Computed values

Task: estimate the rev-vdW-DF2 result for AlH(CH<sub>3</sub>)<sub>2</sub>Cl adsorbed on the Al-terminated Ni<sub>2</sub>Al<sub>3</sub>(10-11) surface (remark: this method missed its lab check).
Answer: formation energy w.r.t. Al(s) + CH<sub>4</sub>(g) + HCl(g) + H<sub>2</sub>(g) -1.94 eV

Task: estimate the r²SCAN result for interstitial H in amorphous Al-Sn-Zn oxide (Al:Sn:Zn = 1:2:4) (mean over sites, Fermi level at the conduction band minimum, against ½H2) (remark: a learned potential made the glass; not checked against measurements).
Answer: E^f (q = +1) -0.66 eV and energy of formation at charge -1, taking only the hydride form for charge -1 0.91 eV

Task: estimate the HSE06 (relaxed in HSE06) result for a-In-Ga-O (In:Ga = 1:5) containing an O_i defect (at a site where it rests at charge 0 as a peroxide ion, with O bonded to Ga at 1.87 Å, Ga at 2.12 Å, and O bonded to Ga at 1.89 Å, Fermi level at the conduction band minimum, against ½O2) (remark: a learned potential made the glass; not checked against measurements, and a related check on crystals missed; one site in one model; includes a lasting rearrangement of the glass).
Answer: E^f (q = -1) -0.10 eV and E^f (q = -2) -2.00 eV

Task: estimate the r²SCAN result for interstitial C near the interface of amorphous Al2O3 on amorphous InGaZn4O7 (2.0 Å into the amorphous Al2O3 from interface 2, bonded to 1 Al + 2 O at charge +2, bonded to 2 Al + 1 O at charge 0, Fermi level at the VBM of amorphous InGaZn4O7, against graphite) (remark: one site in one model; includes a wider rearrangement of the stack; not converged with the cell's size; not checked against measurements).
Answer: defect formation energy E<sub>f</sub> for q = +2 0.59 eV

Q: What does HSE give for interstitial H near the interface of HfO<sub>2</sub>/SiO<sub>2</sub> on Si(001) (1.3 Å into the amorphous HfO2 from interface 3, the second interface of SiO2 with HfO2, bonded to 1 O at charge +1, bonded to 2 Hf at charge -1, Fermi level at the VBM of Si, against H2 molecules) (remark: one site in one model; not checked against measurements)?
A: The defect formation energy E<sub>f</sub> for q = +1 is -0.30 eV.

Task: estimate the r²SCAN result for Ge on Si's site near the interface of pseudomorphic Si0.5Ge0.5 on Si(001) (7.5 Å into the Si from interface 1, at a site bonded to 4 Si, Fermi level at the VBM of Si0.5Ge0.5, against Ge and Si) (remark: one site in one model; not checked against measurements).
Answer: defect formation energy E<sub>f</sub> for q = 0 0.03 eV

Task: estimate the RPBE//rev-vdW-DF2 result for NH<sub>2</sub> on the (0001) surface of ruthenium precovered with 2.9 PF<sub>3</sub> species per nm² (slab cell with a surface area of 1.02 nm²) (remark: the same calculation in rev-vdW-DF2 missed its lab check on clean surfaces).
Answer: formation energy ΔE<sub>f</sub> with respect to gaseous NH<sub>3</sub> and H<sub>2</sub> -0.22 eV and change in E<sub>ads</sub> with respect to the pristine surface (positive = less strongly bound) -0.03 eV

Q: What does rev-vdW-DF2 give for CHCHCHCHCH adsorbed on the Al-terminated NiAl(100) surface (remark: this method missed its lab check)?
A: The formation energy ΔE<sub>f</sub> with respect to gaseous CH<sub>4</sub> and H<sub>2</sub> is 3.85 eV.